First-principles data

[rev-vdW-DF2] clean TiO₂ anatase (101), ordered monolayer of the phosphonic acid C11H23O3P (R-PO(OH)2 → RPO3H* + H*, R = undec-10-enyl, H* on a surface anion), 5.17 × 10¹⁴ molecules/cm², 2 per cell (remark: this kind of calculation missed its lab check; such tilts were far too large; protons moved, so the layer isn't quite the equation's product): average chain tilt angle with respect to the surface normal = 20.5 degrees
[r2SCAN + T-matrix and Boltzmann transport] wurtzite InN (P63mc), vacancy on N's site, charge +1, no free-carrier scattering, averaged over directions (remark: this method missed its lab check on dopants that give free carriers; the defect's scattering is probably a little low; a lower structure may have been missed; this charge state may not be the stable one): lattice thermal conductivity at 300 K for a defect concentration of 1 × 10¹⁷ cm⁻³ = 117 W/mK, phononic thermal conductivity at 300 K with 1 × 10¹⁸ defects per cubic centimeter = 112 W/mK, lattice thermal conductivity κl (300 K, 1e19 defects/cm³) = 86.1 W/mK, lattice thermal conductivity (LTC) with 1 × 10^20 defects/cm^3 at T = 300 K = 40.2 W/mK, phonon heat conductivity for 1 × 10²¹ defects per cubic centimeter at 300 K = 13.8 W/mK
[r2SCAN+rVV10] orthorhombic antipolar ZrO₂ (space group No. 61, Pbca) containing aluminum on 12.5% of its cation sites and charge-balancing oxygen vacancies on 3.12% of its O sites, film constrained in plane to the (111) net of the polar phase, biaxially strained by +2%, own lowest-energy orientation, alloy modeled by one Zr₂₈Al₄O₆₂ SQS (remark: the antipolar phase is strongly distorted): effective number of nearest neighbors of Al = 4.3, mean Al bond length = 1.837 Å, effective number of nearest neighbors of Zr = 6.6, mean Zr bond length = 2.149 Å, effective number of nearest neighbors of O = 3.1, mean O bond length = 2.096 Å
[harmonic transition-state theory on r2SCAN+rVV10//rev-vdW-DF2] the reaction Sc(acac)3* → Sc(acac)2* + acac* on Al/Sc-terminated Al3Sc(111) precovered with 1.5 acac per nm², 2.03 nm² cell, acac: acetylacetonate (remark: the same calculation in rev-vdW-DF2 missed its lab check on clean surfaces' barriers; the saddle has no imaginary mode on a rigid slab; DFT didn't follow the whole path; may be too fast, as any rise to the separated fragments isn't counted): log10 of the forward rate constant in s⁻¹ at 200 °C = -0.9, log10 of the forward rate constant in s⁻¹ at 300 °C = 1.5, log10 of the forward rate constant in s⁻¹ at 400 °C = 3.2, decadic logarithm of the reactive sticking coefficient at 300 °C in the absence of blocking by the layer = -0.1
[DFT-HSE06] β-gallium oxide, Hf–Be complex (HfGa–BeGa), charge +1, spin 1/2, on the Ga site with 4 O at a mean 1.84 Å and the Ga site with 6 O at a mean 2.00 Å, about C1 symmetry, nucleus: Be with 4 O at 1.60 to 1.87 Å, part of the defect, 1.87 Å from the atom with the most spin: atomic p spin population ρp (PAW sphere) = -0.005 electrons
[HSE06 on r2SCAN geometries] amorphous In-Ga-Zn-O (In:Ga:Zn = 1:4:1), O atom (bonded to 1 In and 2 Ga; 2.80 Å from the defect) at interstitial H (charge +1; as a hydroxyl; nearest metals Ga at 2.4 Å, Ga at 2.6 Å, In at 2.6 Å, Zn at 2.8 Å and In at 3.3 Å) (remark: such values missed their lab check; a learned potential made the glass; includes a lasting rearrangement of the glass): ¹⁷O QCC (C_Q) = 6.27 MHz
[PBEsol at r2SCAN's lattice] wurtzite aluminum nitride (P6₃mc), Si–B complex (SiAl–BAl), charge 0, C1 symmetry, local vibrational mode: the 2nd highest of 3, mostly of atoms other than the defect's B and Si, in a phonon gap (remark: its lab check passed, but had no case like this): harmonic frequency ω = 596 cm^-1
[r2SCAN+rVV10 on rescaled r2SCAN geometries] Pd2Si (P-62m), B trapped at a vacancy of Si, the lowest of the inequivalent Si sites, B next to 9 Pd, including the vacancy's formation, B taken from α-rhombohedral B, removed Si referred to the pure element (remark: not checked against measurements): dissolution energy neglecting zero-point vibrations = 1.77 eV
[r2SCAN+rVV10] N₂ adsorbed on fluorinated rutile SnO₂(110) with 4.7 terminal and 4.7 bridging F per nm², intact molecule, surface coverage 0.78 nm^-2: Q_Bader(adsorbate), net = 0.01 e, vacuum-level change caused by the adsorbate = -0.05 eV
[rev-vdW-DF2] Si₂H₆* → 2 SiH₃* over Co–Si-terminated CoSi(100) bearing 3.4 CH₂CHCH₂ per nm², supercell area of 1.17 nm² (remark: this method missed its lab check on clean surfaces' barriers; the layer rearranges into a higher form than its reference, and a lower one may exist; an adsorbed state may be short-lived; it may split as it lands; only an estimate, as no saddle converged): activation barrier relative to the adsorbed reactant = 0.94 eV
[rev-vdW-DF2//r2SCAN+rVV10] clean (110) surface of InSb, neutral Si atom on Sb's site, 1.80 nm² supercell (remark: r2SCAN+rVV10 missed its lab check): surface segregation energy from the 6th atomic layer, negative if favorable = 0.56 eV, 6th-to-2nd-layer segregation energy, negative when segregation is favoured = 0.06 eV, ΔE_seg(L6→L3), negative for favourable segregation = 0.07 eV, fourth-layer segregation energy, referenced to the sixth layer, negative if favourable = 0.00 eV
[r2SCAN ΔSCF on r2SCAN+rVV10 geometries] bare monoclinic HfO2(-111), Cl atom (in Cl3Si; bonded to Si) of the adsorbed product of the step SiCl3* → SiCl2* + Cl* (earlier: Si2Cl6 dissociates at its bond to SiCl3; SiCl3 = trichlorosilyl), coverage 0.76 per nm² (remark: its lab check passed, but had no case like this; the product may have lower forms): Cl 2p3/2 BE (vs. E_vac of the adsorbate-free surface, one-point calibration to experiment) = 204.30 eV
[DFT-PBEsol] Al₀.₆₇Sc₀.₃₃N in the zinc blende structure with silicon occupying 4.17% of the cation sites and carbon 4.17% of the anion sites, unstressed, disorder represented by a single Al₃₀Sc₁₆Si₂C₂N₄₆ quasirandom cell (remark: the same calculation in HSE06 missed its lab check): calculated Eg (counting any defect levels) = 2.17 eV
[r2SCAN on HSE06 geometries] monoclinic zirconia (P2₁/c), Y–Mg complex (YZr–MgZr), charge 0, spin 1/2, about C1 symmetry, nucleus: Y with 7 O at 2.17 to 2.40 Å, part of the defect, 3.23 Å from the atom with the most spin (remark: the isotropic part lacks core polarization): ⁸⁹Y isotropic hyperfine coupling constant = -1.08 MHz, anisotropic ⁸⁹Y hyperfine parameter b (A∥ = a + 2b) = -0.88 MHz
[LAK on r2SCAN geometries] amorphous Ga-Zn oxide (Ga:Zn = 2:1), O atom (bonded to 1 Ga and 2 Zn; 2.96 Å from the defect) at interstitial H (charge -1; as a hydroxyl; nearest metals Ga at 2.4 Å, Zn at 2.5 Å, Zn at 2.6 Å, Zn at 2.6 Å and Ga at 2.7 Å) (remark: such values missed their lab check; a learned potential made the glass; metals trap two of the electrons; includes a lasting rearrangement of the glass): ¹⁷O QCC (C_Q) = 4.67 MHz
[B3LYP-D4/C-PCM] second intermediate in the aqueous cleavage of the Ge-Ge bond of Ge(OH)-Ge at a corner of a ten-atom cage cut from germanium and capped with H, as on a (111) face (a cluster model of germanium) by HF2⁻, 3 further explicit waters, etchant at 1 mol/L, associative path; at this point: with the bond broken and a new group on the center: length of the Ge–Ge bond to the leaving group = 3.881 Å, Ge–F bond distance (new bond) = 1.847 Å, new bond–leaving group bond angle = 172 degrees
[rev-vdW-DF2//r2SCAN+rVV10] α-cristobalite SiO2(101) with 4.9 single silanols per nm², reaction Al-O-H* + SiMe3(NMe2) → Al-O-SiMe3* + HNMe2 (next cycle's ligand exchange; following O-H* + AlMe3 → O-AlMe2* + CH4 and then O-AlMe2* + H2O → O-AlMe(OH)* + CH4 and then O-AlMe(OH)* + H2O → O-Al(OH)2* + CH4; the grafted Al is bonded to one O and one OH of the surface), 1.63 nm² cell (remark: not checked against measurements; the starting surface has a lower form): reaction energy with reactants and products at infinite separation = -0.82 eV, ΔE from infinitely separated reactants to infinitely separated products for the best of the sites tested = -0.91 eV, reaction energy from isolated reactants to adsorbed products (before desorption) = -1.01 eV, energy cost of releasing the product molecule from the surface into the gas phase = 0.20 eV
[RPBE on rescaled r2SCAN geometries] single N atom inserted into amorphous Mo₂C, in one cell, highest saddle point of the easiest endless diffusion path, with Mo neighbours at 1.95, 1.96, 2.03 and 2.17 Å, ZPE neglected (remark: not checked against measurements; for H in metallic glasses such barriers are mostly above the measured ones; a learned potential made the glass): Ea,perm (per atom, vs. N₂ gas) = 1.39 eV, activation energy for diffusion = 2.01 eV
[DD-r2SCAN] cubic scandium oxide (Ia3̄), Zr–N complex (ZrSc–NO), ground-state configuration in each charge state (remark: the supercell may bias an open shell's anisotropy; not checked against measurements): (dE_f/dε_∥)_min over orientations, (001) biaxial strain, tension positive, q = +1, EF = E_VBM = -73 meV/%, upper bound over defect orientations of the formation energy change per unit tensile biaxial strain in the (001) plane, charge +1, Fermi level at VBM = -36 meV/%, minimum ∂E_form/∂ε over orientations, uniaxial tension along [110] with lateral relaxation, charge state +1, Fermi level at Ev = -37 meV/%, maximum strain derivative of the defect formation energy over orientations, uniaxial tension along [110], charge state +1, Fermi level at the VBM = -13 meV/%
[ωB97M-V/C-PCM//B3LYP-D4] aqueous cleavage of the Si-O bond of Si(OH)₂-O in the ring Si(OH)₂O(SiH₂O)₂ (a cluster model of strained SiO₂) by H₃PO₄ with H₃O⁺, reactants plus 3 explicit H2O, preformed etchant complex conc. 1 M, associative mechanism (remark: this method missed its lab check; the change with temperature is unreliable): lg(k/s⁻¹) per bond from Eyring theory at 80 °C and c(preassociated etchant) = 1 mol/L = -0.2, lg(k/s⁻¹) per bond from Eyring theory at 160 °C and c(preassociated etchant) = 1 mol/L = 0.0
[HSE06+D3(BJ)] oxygen interstitial (O_i) in the vicinity of the monolayer MoS₂/a-SiO₂ interface, 0.2 Å into the monolayer MoS2 from interface 1, bonded to 1 S at charge 0, bonded to 1 S at charge -2 (remark: one site in one model): total spin magnetisation in charge state 0 = 0.00 Bohr magnetons, nearest-neighbour distance of the O atom (O–S), q = 0 = 1.475 Å, IAO partial charge on O (charge state 0) = -0.86 e
[one-shot HSE06 on r2SCAN+rVV10 orbitals and geometries] a free-standing (111) film of 6 cation layers cut from polar orthorhombic (Pca21) HfO2, polar axis c, 1×2 cell, with 2 × (OH⁻ added on the positive face and H⁺ added on the negative face), doped with 2 La for Hf and 1 O vacancy per 90 Å² cell, dopants in the outermost cation layer at the polarization's positive face (remark: not checked against measurements): La solution energy with hexagonal La₂O₃ as reactant and monoclinic HfO₂ as product = -1.681 eV per La
[RPBE] fcc Ir bicrystal with an asymmetric 52.2° Σ75 boundary (3 4̄ 0)∥(2 1̄1 10) and interstitial O at the boundary, MLIP stability rank 120/132 (rank 1 most stable), solute coverage 0.9 atoms/nm² (remark: not checked against measurements): energy change on moving the solute from its most stable site in bulk Ir to this site (negative if bound) = 0.40 eV
[PW6B95-D3(BJ)//ωB97X-D3(BJ)] silyl-transfer reaction RhCl₃ + Si₂Cl₆ → Rh(SiCl₃)Cl₂ + SiCl₄ in the gas phase (remark: not checked against measurements; a ground state's spin is unsure): ΔrH(298 K) = -172.0 kJ mol⁻¹